Calculated properties

Within r2SCAN, AlCu2Se3 (13-1) in Cc, monoclinic is found to have a surface energy of 0.5 J/m2.

Fe5Ni3 (100) in P4/mmm, tetragonal was studied in r2SCAN, where its surface energy equals 2.5 J/m2.

Within r2SCAN+rVV10, MoO6Sr3 (11-20) in R-3, rhombohedral is found to have a surface energy of 1.0 J/m2.

Se3Sr (100) in P-42_1m, tetragonal was studied in r2SCAN, where its surface energy equals 0.3 J/m2.

Within r2SCAN, ordered Ba0.5Sr0.4375Ca0.0625TiO3 (001) in I4/mmm, tetragonal is found to have a surface energy of 1.1 J/m2.

Within r2SCAN, BiInS2 (150) in P2_1/m, monoclinic is found to have a surface energy of 0.2 J/m2.

ordered In0.5Ga0.5Bi (103) in P4/nmm, tetragonal was studied in r2SCAN+rVV10, where its surface energy equals 0.5 J/m2.

The (001) surface of SrRh2P2 in I4/mmm was studied in r2SCAN, where its surface energy equals 0.8 J/m2.

Within r2SCAN+rVV10, the (10-2) surface of Li2ZnSnS4 in Pc is found to have a surface energy of 0.6 J/m2.

Within r2SCAN, inverse perovskite NNd3Pb (211) is found to have a surface energy of 1.0 J/m2.

Co3Fe13 (100) in Pm-3m, cubic was studied in r2SCAN, where its surface energy equals 2.6 J/m2.

Ni9ScU2 (02-21) in R3m, rhombohedral was studied in r2SCAN, where its surface energy equals 2.0 J/m2.